Computed values

compound, space group, case, method, remark, result, expt.
alpha-SeO2, -, -, evGW0@PBEsol, -, calculated band gap 5.65 eV, -
rhombohedral In3BP4, R3m, on the lattice of Ga3BP4, r2SCAN+D3(BJ), -, density of states within about 0.2 eV of the Fermi level 0.023 states/eV per atom, -
tetragonal Pd4ZnGaP, P4/mmm, -, DFT (PBEsol), without LO-TO splitting, top optical phonon 308 cm-1, -
tetragonal Sc4SiSe3, I4/mmm, +1% uniaxial strain along [100], DFT (PBEsol), -, calculated band gap 0.00 eV, -
hexagonal YN, P63/mmc, +1.5% shear strain between [1-100] and [11-20], DFT (PBEsol), without LO-TO splitting, top optical phonon 438 cm-1, -
orthorhombic CdSnPAs, I212121, -, HISS, -, volume 26.4 Å³/atom, -
cubic Fe2Rh, Fd-3m, -, rSCAN, -, energy of formation 0.02 eV/atom, -
V2CuAl, I4/mmm, -, BLYP, -, volume 13.8 Å³/atom, -
orthorhombic SnZn4Se5, Imm2, "+1% biaxial strain in the (001) plane, other dimensions held", DFT (PBEsol), -, "energy relative to the unstrained cell 1.759 meV/atom; mean in-plane stress, positive in tension 1.120 GPa", -
Na2GeMoN4, I-4, +1.6% uniaxial strain along [001], M06, -, calculated smallest direct gap 3.937 eV, -
monoclinic Li2YSbTe2Se2, P2/m, -, DFT (PBEsol), -, bulk modulus 38 GPa, -
tetragonal LaCoAl5, P4/mmm, at 1.5 GPa, r2SCAN meta-GGA, -, lowest optical phonon at the zone centre (negative if imaginary) 140.6 cm⁻¹, -
tetragonal Y6Ag3AuIn2, I4mm, -, r2SCAN meta-GGA, -, density 7.221 g/cm³; mean distance to the nearest neighbour 3.139 Å; lattice constant a 5.144 Å; lattice constant c 22.31 Å; mean distance from Ag to its 8 nearest neighbours 3.139 Å; mean distance from Au to its 8 nearest neighbours 3.124 Å, -
monoclinic NaInS2, C2, -, DD-r2SCANH, -, calculated band gap 3.33 eV, NaInS2 (R-3m): band gap = 2.3 eV
pyrochlore Ca2Ta2O7, -, at 5 GPa, GAM, -, lowest optical phonon at the zone centre (negative if imaginary) -38.92 cm⁻¹; mean electronic relative permittivity 4.829; long-wavelength refractive index (mean over directions) 2.197; birefringence (extraordinary less ordinary index) 0.000, -
hexagonal ordered Ba1.5Sr1.5BPO3, P-6m2, -, PBEsol+D3(BJ), doubtful: it includes the strain energy of another functional's geometry, energy of formation -2.36 eV/atom, -